Calculated properties

Ca3LaSbTe3 (space group No. 132) by DFT-r2SCAN => volume 33.4 Å³/atom
Eu2AlVO6 (space group Fm-3m) by DFT-r2SCAN => net magnetic moment 1.40 μB/atom